Calculated properties

HSE06, with the vacuum from r²SCAN+rVV10 gives the (001) face of ordered NaBa0.5Sr0.5As (P4/nmm) an ionization energy I from DFT-HSE06 of 2.03 eV and an EA (HSE06) of 0.99 eV.
r²SCAN predicts that the (010) surface of BaNiGe2 (Cmcm) (no spin) has a surface energy σ of 0.73 J/m^2.